Calculated properties

Y2FeC2(0 0 1) surface (C2/m, No. 12) (thickness t = 11.3 Å) was studied in r²SCAN, where its E_vac − EF equals 2.26 eV.